Zr3Al(111) surface (Pm-3m), film thickness 10.1 Å | PBE | surface energy 1.7 J/m2
Zr2IrAuSn2(11-20) surface (R3m), film thickness 6.8 Å | r2SCAN+D3(BJ)-ATM | surface energy 2.0 J/m2
IrGa3 (P42/mnm), (100) surface, 13.0 Å film | PET-OMat-S (machine-learned potential) | surface energy 1.3 J/m2
α-Al(110) surface, film thickness 4.3 Å | PBEsol | surface energy 1.1 J/m2; vs experiment: Al (Fm-3m): mean surface energy 1.14 J/m² (at 23-32% of melting temperature, possibly oxidized surface, void annealing)
Co2GeSi (P21), (001) surface, 13.5 Å film | PBEsol | surface energy 2.2 J/m2
In2NP(11-20) surface (P3m1), film thickness 5.8 Å | PBE | surface energy 0.5 J/m2
Ga2AlAs3(100) surface (Imm2), film thickness 4.0 Å | r2SCAN | surface energy 0.6 J/m2
B4N3P(11-20) surface (P3m1), film thickness 6.7 Å | PET-MAD-S 1.6 (machine-learned potential) | surface energy 0.5 J/m2
ScHfCu2(110) surface (P4/mmm), film thickness 11.3 Å | PBE (remark: doubtful: it includes the strain energy of another functional's geometry) | surface energy 1.5 J/m2
PaSb2(100) surface (P4/nmm), film thickness 10.7 Å | PBEsol | surface energy 1.2 J/m2
In5PAs4(11-20) surface (R3m), film thickness 8.6 Å | PBE (remark: doubtful: it includes the strain energy of another functional's geometry) | surface energy 0.4 J/m2
AgCuIn4 (I422), (100) surface, 13.5 Å film | SevenNet-0 (machine-learned potential) | surface energy 0.4 J/m2
Mg5S4Te(11-20) surface (R-3m), film thickness 5.7 Å | MACE-MPA-0 (machine-learned potential) | surface energy 0.7 J/m2
TaNb4N5(001) surface (I4/m), film thickness 6.5 Å | PBE (remark: doubtful: it includes the strain energy of another functional's geometry) | surface energy 1.4 J/m2
Mg2ZnS3(11-20) surface (P-3m1), film thickness 7.3 Å | PET-MAD-S 1.6 (machine-learned potential) | surface energy 0.8 J/m2
WMoN2(110) surface (Pmm2), film thickness 9.1 Å | RPBE (remark: doubtful: it includes the strain energy of another functional's geometry) | surface energy 1.4 J/m2
BaTe3(100) surface (P-42_1m), film thickness 11.9 Å | PBEsol | surface energy 0.3 J/m2
PdSe2(001) surface (Pa-3), film thickness 12.5 Å | PET-OMat-S (machine-learned potential) | surface energy 0.2 J/m2
Y2HfGeO7 (Cm), (010) surface, 13.9 Å film | MACE-MPA-0 (machine-learned potential) | surface energy 1.2 J/m2
AgCoAl(100) surface (I4mm), film thickness 8.7 Å | RPBE (remark: doubtful: it includes the strain energy of another functional's geometry) | surface energy 1.4 J/m2
alpha-LiAlO2(11-20) surface, film thickness 7.1 Å | PBEsol+D3(BJ) (remark: doubtful: it includes the strain energy of another functional's geometry) | surface energy 2.9 J/m2
In3Al2P5(11-20) surface (R3m), film thickness 6.1 Å | PBE | surface energy 0.7 J/m2
Al4P3As(010) surface (Cm), film thickness 3.9 Å | PBE+D3(BJ) (remark: doubtful: it includes the strain energy of another functional's geometry) | surface energy 1.0 J/m2
CuAlTe2 (I-42d), (110) surface, 4.3 Å film | PBEsol+D3 (remark: doubtful: it includes the strain energy of another functional's geometry) | surface energy 0.5 J/m2
MnP-type PtGe(100) surface, film thickness 11.6 Å | PBE | surface energy 1.3 J/m2
Pb4SnS4Se(100) surface (I4mm), film thickness 6.4 Å | PET-MAD-S 1.6 (machine-learned potential) | surface energy 0.5 J/m2
SrCdF4(11-20) surface (R-3m), film thickness 5.9 Å | LDA (remark: doubtful: it includes the strain energy of another functional's geometry) | surface energy 0.7 J/m2
C54 TiGe2(001) surface (Fddd), film thickness 8.7 Å | PBEsol | surface energy 1.8 J/m2
cassiterite (SnO2), (100) surface, film thickness 9.5 Å | revPBE (remark: doubtful: it includes the strain energy of another functional's geometry) | surface energy 0.9 J/m2
Mg2SnO4(100) surface (Pbam), film thickness 7.8 Å | PBEsol+D3 (remark: doubtful: it includes the strain energy of another functional's geometry) | surface energy 2.0 J/m2
Ta2NbCN2(010) surface (Amm2), film thickness 18.5 Å | PET-MAD-S 1.6 (machine-learned potential) | surface energy 3.1 J/m2
TaW (Cmmm), (010) surface, 4.6 Å film | PBE | surface energy 2.7 J/m2